Computed values

According to PET-OMAD-S+D3(BJ) (machine-learned potential), AuGaTe2 (Ibam, orthorhombic) (remark: doubtful: it relaxed to a cell whose proportions differ from the given one's by over 8%; without LO-TO splitting) has a highest Γ-point phonon frequency of 232 1/cm.

At the DFT-PBEsol level, ScHfZn2 (Fm-3m, cubic) (remark: without LO-TO splitting) shows a highest Γ-point phonon frequency of 229 1/cm.

At the DFT-PBEsol level, SnHg3Se4 (I-42m, tetragonal) (remark: without LO-TO splitting) shows a highest Γ-point phonon frequency of 159 1/cm.

According to PET-MAD-S 1.6 (machine-learned potential), SrCa2Ga2 (I4/mmm, tetragonal) (remark: without LO-TO splitting) has a highest Γ-point phonon frequency of 232 1/cm.

At the DFT-PBEsol level, CoPt3Cu3 (R3m) (remark: without LO-TO splitting) shows a highest Γ-point phonon frequency of 275 1/cm.

At the DFT-PBEsol level, CoPtNi2Al4 (P4mm) (remark: without LO-TO splitting) shows a highest Γ-point phonon frequency of 386 1/cm.

According to DFT-PBEsol, Zr5MoRh4 (P4/mmm) (remark: without LO-TO splitting) has a highest Γ-point phonon frequency of 244 1/cm.

At the DFT-PBEsol level, CsAuTe2Se (C2/c) (remark: without LO-TO splitting) shows a highest Γ-point phonon frequency of 190 1/cm.

According to DFT-PBEsol, IrRhZnAl (F-43m, cubic) (remark: without LO-TO splitting) has a highest Γ-point phonon frequency of 314 1/cm.

At the MACE-MPA-0 (machine-learned potential) level, FePt2Ga (I4/mmm, tetragonal) (remark: without LO-TO splitting) shows a highest Γ-point phonon frequency of 177 1/cm.

According to PET-MAD-S 1.6 (machine-learned potential), Ba8ZnGa2 (C2/m, monoclinic) (remark: without LO-TO splitting) has a highest Γ-point phonon frequency of 112 1/cm.

According to DFT-PBEsol, Ti6GaN (R-3) (remark: without LO-TO splitting) has a highest Γ-point phonon frequency of 633 1/cm.

At the PET-MAD-S 1.6 (machine-learned potential) level, LaPt2ZnSi (P4/nmm, tetragonal) (remark: without LO-TO splitting) shows a highest Γ-point phonon frequency of 339 1/cm.

At the DFT-PBEsol level, Ti8In (I4/mmm, tetragonal) (remark: without LO-TO splitting) shows a highest Γ-point phonon frequency of 261 1/cm.

According to MACE-MPA-0 (machine-learned potential), Pt3Pd2Cu (P-3m1, trigonal) (remark: without LO-TO splitting) has a highest Γ-point phonon frequency of 220 1/cm.

According to MACE-MPA-0 (machine-learned potential), CaPtPdIn (F-43m, cubic) (remark: without LO-TO splitting) has a highest Γ-point phonon frequency of 208 1/cm.

At the MACE-MPA-0 (machine-learned potential) level, BaCoTaO5 (C2/c, monoclinic) (remark: without LO-TO splitting) shows a highest Γ-point phonon frequency of 856 1/cm.

According to SevenNet-0 (machine-learned potential), MgCd4O5 (I4/mmm, tetragonal) (remark: without LO-TO splitting) has a highest Γ-point phonon frequency of 523 1/cm.

According to PET-OMat-S (machine-learned potential), Ba2MgAu6Al (R-3m, rhombohedral) (remark: without LO-TO splitting) has a highest Γ-point phonon frequency of 343 1/cm.

According to PET-MAD-S 1.6 (machine-learned potential), Pb5CdS6 (P-3m1) (remark: without LO-TO splitting) has a highest Γ-point phonon frequency of 258 1/cm.

According to DFT-PBEsol, V4SbSe8 (F-43m, cubic) (remark: without LO-TO splitting) has a highest Γ-point phonon frequency of 338 1/cm.

At the PET-OMat-S (machine-learned potential) level, MgCrF6 (P312, trigonal) (remark: without LO-TO splitting) shows a highest Γ-point phonon frequency of 592 1/cm.

According to SevenNet-0 (machine-learned potential), Ag2GeTe3 (Cc, monoclinic) (remark: without LO-TO splitting) has a highest Γ-point phonon frequency of 207 1/cm.

At the PET-OMat-S (machine-learned potential) level, TaFeGe (P6_3mc, hexagonal) (remark: without LO-TO splitting) shows a highest Γ-point phonon frequency of 271 1/cm.